Within optB88-vdW on rev-vdW-DF2 geometries, an ordered monolayer of the carboxylic acid C7HF5O2 (R-COOH → RCOO* + ½ H2, R = pentafluorophenyl) on bare Ni(111) surface (3.85 molecules per nm², 2 per cell) (remark: not checked against measurements) is found to have a reaction energy per molecule (from the uncoated surface and the gas, negative if favourable) of -1.65 eV.
An ordered monolayer of the phosphonic acid C6H7O3P (R-PO(OH)2 → RPO3H* + ½ H2, R = phenyl) on bare Pt(111) surface (4.28 molecules per nm², 2 per cell) was studied in BEEF-vdW on rev-vdW-DF2 geometries (remark: not checked against measurements), where its reaction energy per molecule (from the uncoated surface and the gas, negative if favourable) equals -0.52 eV and its work function of the uncoated surface equals 5.92 eV.
Within r2SCAN+rVV10 on rev-vdW-DF2 geometries, an ordered monolayer of the phosphonic acid C6H7O3P (R-PO(OH)2 → RPO3H* + H*, R = phenyl, H* on a surface anion) on bare wurtzite ZnO(10-10) (2.98 molecules per nm², 1 per cell) (remark: not checked against measurements) is found to have a reaction energy per molecule (from the uncoated surface and the gas, negative if favourable) of -3.82 eV.